First-principles data

Q: What does LDA give for a neutral Ba vacancy (site 2 of 2) in Ba2SrTi3O9 (P4mm) (30-atom cell) (remark: doubtful: the moment doesn't fit the electron count, so bands are partly filled on this k-mesh)?
A: The total spin moment per cell is 1.218 μ_B and the maximum site-projected spin moment is 0.068 μ_B.

Q: What does GGA-PBEsol give for N replacing O (next to 2 Mg and 2 Zn) in MgO$_{3}$Zn$_{2}$ (Cmc2$_{1}$) (with 5.56% nitrogen)?
A: The total spin moment per cell is 0.998 μ_B.

Task: estimate the GGA-PBE result for neutral interstitial Y in InN$_{3}$ScY (Pmmm) (24-atom simulation cell).
Answer: total spin moment per cell 0.978 μ_B and maximum site-projected spin moment 0.114 μ_B

Q: What does HSE give for a neutral Li-on-In antisite in chalcopyrite LiInTe2 (I-42d) (32-atom cell) (remark: doubtful)?
A: The total spin moment per cell is 0.249 μ_B and the maximum site-projected spin moment is 0.049 μ_B.

Task: estimate the WC result for Ga replacing Sn in Ge$_{9}$Si$_{2}$Sn (P3m1) (site fraction 1/4) (remark: doubtful: the moment doesn't fit the electron count, so bands are partly filled on this k-mesh).
Answer: total spin moment per cell 0.530 μ_B and maximum site-projected spin moment 0.067 μ_B

Task: estimate the GGA-PBE result for Al replacing Ga in B2 CoGa (Pm$\bar{3}$m) (site fraction 1/16).
Answer: total spin moment per cell 0.795 μ_B and maximum site-projected spin moment 0.057 μ_B

Task: estimate the WC result for K substituting for Sr in Sr2LaFeO6 (R-3) (1 in 6).
Answer: total spin moment per cell 10 μ_B and maximum site-projected spin moment 2.425 μ_B

Task: estimate the GGA-PBEsol result for N replacing O (site 1 of 3) in CO$_{6}$Si$_{2}$ (C2) (with 4.17% nitrogen).
Answer: total spin moment per cell 1 μ_B and maximum site-projected spin moment 0.382 μ_B

Task: estimate the BLYP result for Ru replacing Ta in NbO$_{5}$Ta (Pmc2$_{1}$) (site fraction 1/4).
Answer: total spin moment per cell 1 μ_B and maximum site-projected spin moment 0.557 μ_B

Q: What does GGA-PBE give for In replacing Cd in CdNaP (P6$_{3}$mc) (site fraction 1/8) (remark: doubtful)?
A: The total spin moment per cell is 0.111 μ_B and the maximum site-projected spin moment is 0.011 μ_B.

Task: estimate the r²SCAN result for a neutral S vacancy defect (next to 1 Hf and 2 Ti) in a sheet of Hf$_{2}$S$_{8}$TiZr (36-atom simulation cell) (remark: doubtful: the moment doesn't fit the electron count, so bands are partly filled on this k-mesh).
Answer: total spin moment per cell 1.5 μ_B and maximum site-projected spin moment 0.511 μ_B

Task: estimate the RPBE result for a neutral Sn vacancy defect in ordered Sn$_{0.5}$Si$_{0.5}$O$_{2}$ (Cmmm) (biaxial ε$_{∥}$ = +1% on (001) ≡ {001}_tet, 24 atoms/cell) (remark: doubtful: the moment doesn't fit the electron count, so bands are partly filled on this k-mesh).
Answer: total spin moment per cell 1.589 μ_B and maximum site-projected spin moment 0.256 μ_B

Task: estimate the GGA-PBE result for a neutral Ti vacancy in BaTiO3 (Cmm2) (under +2.4% of biaxial strain in the (110) plane, 30-atom cell).
Answer: total spin moment per cell 4 μ_B and maximum site-projected spin moment 0.459 μ_B

Q: What does GGA-PBEsol give for O replacing Cl in ClCsFH (Ima2) (site fraction 1/8)?
A: The total spin moment per cell is 1 μ_B.

Q: What does PW91 give for a neutral Br vacancy defect in a sheet of BrGe$_{2}$P (+2% in-plane biaxial strain, 32-atom supercell) (remark: doubtful: the moment doesn't fit the electron count, so bands are partly filled on this k-mesh)?
A: The total spin moment per cell is 0.537 μ_B and the maximum site-projected spin moment is 0.070 μ_B.

Q: What does GGA-PBE give for B replacing Ge in GeN$_{4}$SiSn (P2$_{1}$/m) (with 25% boron)?
A: The total spin moment per cell is 0.999 μ_B and the maximum site-projected spin moment is 0.210 μ_B.

Task: estimate the r²SCAN result for Fe replacing Cd in cadmium chromium selenide (CdCr$_{2}$Se$_{4}$) (I4$_{1}$/amd) (site fraction 1/4).
Answer: total spin moment per cell 28 μ_B and maximum site-projected spin moment 3.385 μ_B

Q: What does LDA give for Si substituting for Ga (next to 1 Ga and 3 Se) in Ga2SeS (P-6m2) (1 in 16) (remark: doubtful)?
A: The total spin moment per cell is 0.001 μ_B and the maximum site-projected spin moment is 0.000 μ_B.

Q: What does HSE give for Sb replacing Sn (site 2 of 2) in PbSn$_{4}$Te$_{5}$ (I4/mmm) (with 12.5% antimony) (remark: doubtful)?
A: The total spin moment per cell is 0.000 μ_B and the maximum site-projected spin moment is 0.000 μ_B.

Q: What does HSE give for a neutral Al antisite on the Sb site in Al$_{3}$As$_{2}$Sb (I$\bar{4}$m2) (30-atom simulation cell)?
A: The total spin moment per cell is 1.999 μ_B and the maximum site-projected spin moment is 0.160 μ_B.

Task: estimate the RPBE result for Sc replacing Sr in Au$_{2}$O$_{4}$Sr (I4$_{1}$/a) (site fraction 1/4) (remark: doubtful).
Answer: total spin moment per cell 0.001 μ_B and maximum site-projected spin moment 0.000 μ_B

Q: What does r²SCAN give for N replacing O in β-cristobalite silica (I$\bar{4}$2d) (site fraction 1/16)?
A: The total spin moment per cell is 1 μ_B and the maximum site-projected spin moment is 0.584 μ_B.

Task: estimate the GGA-PBEsol result for Fe replacing Mg in magnesium oxide (MgO) (P4$_{2}$/mnm) (site fraction 1/16).
Answer: total spin moment per cell 4.074 μ_B and maximum site-projected spin moment 3.706 μ_B

Task: estimate the GGA-PBE result for Al replacing Zn in zinc telluride (ZnTe) (site fraction 1/16) (remark: doubtful).
Answer: total spin moment per cell 0.125 μ_B and maximum site-projected spin moment 0.011 μ_B